Calculated properties

Within N12, AlCNb3 in Pm-3m is found to have a calculated band gap of 0.00 eV.